Ba₅Pd₂Sn intermetallic (space group Fmmm, No. 69), substitutional K on the Ba site (site 3 of 3), 1 in every 20 substituted by DFT (PBEsol) (remark: doubtful) => substitution energy 0.66 eV
Zr₄HfCN₄ (space group I4mm, No. 107), substitutional Nb on the Zr site (site 3 of 4), 1 in every 20 substituted by hybrid DFT (HSE06) => substitution energy 1.47 eV
Mg₂NbRh₄In intermetallic (space group P4/mmm, No. 123), substitutional Au on the Rh site, 1 in every 16 substituted by DFT (PBEsol) => substitution energy 1.09 eV
ordered SnS₁.₅Te₀.₅ (space group P1, No. 1), substitutional Cl on the Te site (site 1 of 2), 1 in every 4 substituted by DFT (r2SCAN) (remark: doubtful: it includes the strain energy of another functional's geometry) => substitution energy -1.35 eV
RuPdP (space group F-43m), Au substituting for Pd, 1 in 8 by MS0 (remark: doubtful: it includes the strain energy of another functional's geometry) => substitution energy 1.19 eV
fluorite-type In₂Pt, substitutional Cd on the In site, 1 in every 16 substituted by DFT-LDA (remark: doubtful: it includes the strain energy of another functional's geometry) => substitution energy 0.38 eV
copper mercury tin sulfide (Cu₂HgSnS₄) (space group I-42m, No. 121), substitutional Ga on the Sn site, 1 in every 4 substituted by PET-MAD-S 1.6 (machine-learned potential) => substitution energy -0.97 eV
Cs4AuHCl2 (space group P2/m), S substituting for Cl (site 1 of 2), 1 in 8 by DFT-LDA (remark: doubtful: it includes the strain energy of another functional's geometry) => substitution energy 3.50 eV
Ga₄CdP₄S (space group Cm, No. 8), substitutional Ti on the Ga site (site 2 of 4), 1 in every 12 substituted by WC (remark: doubtful: it includes the strain energy of another functional's geometry) => substitution energy 0.43 eV
SnPb₅S₅Se (space group P3m1, No. 156), substitutional Cl on the Se site, 1 in every 4 substituted by DFT-LDA (remark: doubtful) => substitution energy -0.59 eV
spinel Ga₂ZnO₄, substitutional C on the Zn site, 1 in every 4 substituted by N12 (remark: doubtful: it includes the strain energy of another functional's geometry) => substitution energy 5.85 eV
delafossite AlAgO₂ (space group R-3m, No. 166), substitutional Hg on the Al site, 1 in every 7 substituted by hybrid DFT (HSE06) (remark: doubtful: it includes the strain energy of another functional's geometry) => substitution energy 10.20 eV
Sr2Au4ZnSi3 (space group C222), Ge substituting for Si (5-fold site), 1 in 9 by SOGGA11 (remark: doubtful: it includes the strain energy of another functional's geometry) => substitution energy -0.24 eV
BaIr intermetallic (space group P6₃/mmc, No. 194), substitutional Pd on the Ir site (site 1 of 2), 1 in every 16 substituted by BEEF-vdW (remark: doubtful: it includes the strain energy of another functional's geometry) => substitution energy -0.54 eV
Ti10Ge3Si3 (space group P-62m), Al substituting for Si, 1 in 6 by DFT-LDA (remark: doubtful: it includes the strain energy of another functional's geometry) => substitution energy 1.37 eV
TaMn₂Ga intermetallic (space group P4/mmm, No. 123), substitutional Li on the Ga site, 1 in every 8 substituted by DFT (r2SCAN) => substitution energy 1.34 eV
Ti2NbIn (space group Fm-3m), Zn substituting for In, 1 in 8 by DFT (r2SCAN) => substitution energy 0.48 eV
strontium calcium tungsten nitride (Sr₂CaWN₄) (space group Pmn2₁, No. 31), substitutional Nb on the W site, 1 in every 4 substituted by r2SCAN+D3(BJ) => substitution energy 1.11 eV
TiRhCuAl (space group F-43m), Si substituting for Al, 1 in 8 by DFT (PBEsol) => substitution energy 0.06 eV
PtAlO4 (space group I41md), F substituting for O (next to 2 Al and 1 Pt), 1 in 16 by DFT (r2SCAN) => substitution energy -1.89 eV
EuCr2As2 (space group Immm), Ni substituting for Cr, 1 in 16 by DFT (r2SCAN) => substitution energy 0.09 eV
CaCu5-type Pt₅Nd, substitutional Y on the Nd site, 1 in every 6 substituted by DFT (r2SCAN) => substitution energy -0.11 eV
fluorite-type CoSi₂, substitutional Fe on the Si site, 1 in every 32 substituted by DFT (r2SCAN) => substitution energy 1.09 eV
FeGa₃ intermetallic (space group P4₂/mnm, No. 136), substitutional Zr on the Ga site (2-fold site), 1 in every 24 substituted by MACE-MPA-0 (machine-learned potential) => substitution energy 0.12 eV